With PW91, we obtain for C15 W2Zr (ε = +2.4% along [111], all other strain components zero) a density of electronic states g(E) within roughly 0.2 eV on either side of the Fermi level of 0.473 states/eV per atom, a strain energy per atom of 11.13 meV per atom and an axial stress under uniaxial loading (tensile positive) of 7.783 GPa. Calculations on L21 AuCuZn2 (uniaxial [111] strain of +2%) with LDA yield a density of electronic states g(E) within roughly 0.2 eV on either side of the Fermi level of 0.248 states/eV per atom and an average Fermi velocity of 13.46 10⁵ m/s. With PBEsol, we obtain for Mo4Ta (space group R-3m) a density of electronic states g(E) within roughly 0.2 eV on either side of the Fermi level of 0.824 states/eV per atom. With PBE, we obtain for SmSbTe (space group P4/nmm) (+2% biaxial strain in the (110) plane) a density of electronic states g(E) within roughly 0.2 eV on either side of the Fermi level of 2.506 states/eV per atom, a spin polarisation near the Fermi level of 78.76 %, a maximum local spin moment of 5.341 Bohr magnetons, a strain energy per atom of 6.830 meV per atom and an average in-plane stress (tensile positive) of 1.791 GPa. Calculations on cubic perovskite SrNbO3 (space group Pm-3m) (-1.5% uniaxial strain along [110]) with LDA yield a density of electronic states g(E) within roughly 0.2 eV on either side of the Fermi level of 0.225 states/eV per atom, a strain energy per atom of 1.685 meV per atom and an axial stress under uniaxial loading (tensile positive) of -2.950 GPa. With PBEsol, we obtain for B1 silver(I) fluoride (remark: doubtful) a density of electronic states g(E) within roughly 0.2 eV on either side of the Fermi level of 0.222 states/eV per atom. With r2SCAN, we obtain for B2 AlPd (space group Pm-3m) a density of electronic states g(E) within roughly 0.2 eV on either side of the Fermi level of 0.302 states/eV per atom, an average Fermi velocity of 10.27 10⁵ m/s, a Voigt–Reuss–Hill shear modulus of 59.01 GPa, a polycrystalline Young's modulus (Hill) of 158.9 GPa, a C11 of 212.7 GPa and a C12 of 152.2 GPa. Calculations on BrCrMgP (space group Pmm2) (shear strain of +1.5% between the [010] and [001] directions) with r2SCAN yield a density of electronic states g(E) within roughly 0.2 eV on either side of the Fermi level of 0.381 states/eV per atom, an average Fermi velocity of 2.961 10⁵ m/s, a spin polarisation near the Fermi level of 100 % and a maximum local spin moment of 3.715 Bohr magnetons.